r2SCAN+rVV10 run on Na2NdYSe4 in P2/m finished: hole mass (at 2° from a) = 0.88 m_e, hole mass (along b) = 0.89 m_e, hole mass (at 2° from the normal to the ab plane) = 1.3 m_e